Computed values

Q: What does RPBE ΔSCF on r²SCAN+rVV10 geometries give for a Xe atom (bonded to Ti of the surface) of reacted XeF2 (split into Xe (on Ti) and 2 × F (on Ti)) on clean TiN(100) slab (coverage 0.86 per nm²) (remark: its lab check passed, but had no case like this; other products may be lower; the hole is probably overscreened in this small cell)?
A: The core-level Xe 3d5/2 binding energy (from the Fermi level, calibrated to one measured line) is 671.38 eV.

Q: What does RPBE//rev-vdW-DF2 give for SiF4* dissociation to SiF3* and F* on Mo/Si-terminated t-MoSi2(110) (remark: not checked against measurements)?
A: The reaction energy (each species adsorbed separately) is -0.37 eV.